Simulation summary

Calculations on the reaction cyclo[C(CHC)CCCHCH]* → CCHCHC(C)CHC* on Ir(111) with RPBE//rev-vdW-DF2 (remark: not checked against measurements) yield a reaction energy (each species adsorbed separately) of -0.69 eV.
Calculations on the reaction cyclo[CH2CHCHCHCHCH]* → C6H6* + H* on Rh(111) precovered with 7.9 CO per nm² (simulation cell of 1.01 nm² in the surface plane) with optB88-vdW//rev-vdW-DF2 (remark: not checked against measurements) yield a reaction energy (each species adsorbed separately) of -0.55 eV.
With r²SCAN+rVV10//rev-vdW-DF2, we obtain for the decomposition of surface-bound CHOH to surface-bound COH and hydrogen adatom on Ru(0001) (remark: not checked against measurements) a reaction energy (each species adsorbed separately) of -0.97 eV.
Calculations on the reaction CO* → C* + O* on Mo(110) precovered with 8.9 C per nm² (1.12 nm² cell) with RPBE//rev-vdW-DF2 (remark: not checked against measurements; the surface itself rearranges; the layer rearranges into a higher form than its reference, and a lower one may exist; the layer has a lower arrangement that the search missed; may include a further rebuilding of the surface) yield a reaction energy (each species adsorbed separately) of -1.47 eV.
Calculations on the reaction O-H* + HfCp2Me2 → O-Hf(C5H5)2Me* + CH4 (HfCp2Me2 = bis(cyclopentadienyl)dimethylhafnium) on β-Si3N4(0001) with 6.0 OH and 6.0 NH per nm² (1.50 nm² cell) with ωB97M-V//r²SCAN+rVV10 (remark: not checked against measurements; the slab has a lower form) yield a reaction energy (from the separated reactants to the adsorbed products) of -2.77 eV, a reaction energy (from the separated reactants to the separated products) of -2.55 eV and a desorption energy of the gaseous product of 0.22 eV.
Calculations on the reaction Cl* + SiMe3(NMe2) → NMe2* + SiMe3Cl (SiMe3(NMe2) = (dimethylamino)trimethylsilane) on SiO2(101) (α-cristobalite, 4.9 surface Cl/nm²) (lateral cell area: 1.63 nm²) with optB88-vdW//r²SCAN+rVV10 (remark: not checked against measurements) yield a reaction energy (from the separated reactants to the adsorbed products) of -0.76 eV, a reaction energy (from the separated reactants to the separated products) of -0.40 eV, a reaction energy (from the separated reactants to the separated products, with the surface annealed) of -0.52 eV and a desorption energy of the gaseous product of 0.36 eV.
With HSE06-D3(BJ)//r²SCAN+rVV10, we obtain for the reaction BH2* → BH* + H* (decomposition of an adsorbed fragment; the group's H moves to a surface Si atom that is three or more bonds from its site, and its B atom bonds to a surface Si atom that is two bonds from its site) at the two atoms of one dimer (Si-BH2 and Si-H) on clean Si(001)-(2×1) apart from the reaction site (2.36 nm² slab cell) (remark: not checked against measurements; a bare dimer is flat rather than buckled in some state; the surface rearranged as it relaxed) a reaction energy of -0.44 eV and a reaction energy (to the product, at the best site found) of -0.69 eV.
Calculations on cleavage of chlorine from surface-bound SiHCl3, with SiHCl2 and Cl both staying adsorbed, on C54-TiSi2(111) terminated by silicon with RPBE//rev-vdW-DF2 (remark: not checked against measurements; an adsorbed state has a lower form, perhaps behind a barrier; a pose with a barely broken bond is lower) yield a reaction energy (each species adsorbed separately) of -0.12 eV.
Calculations on the step NH2* + O* → NH* + OH* on Al3Ta(110) with Al termination with RPBE//rev-vdW-DF2 (remark: not checked against measurements) yield a reaction energy (each species adsorbed separately) of 0.40 eV.
Calculations on the reaction TiCpCl3* → TiCpCl2* + Cl* on Al-terminated γ-TiAl(110) with RPBE//rev-vdW-DF2 (remark: this method puts whole depositions too far uphill; may include the slab's own magnetism) yield a reaction energy (each species adsorbed separately) of -0.37 eV.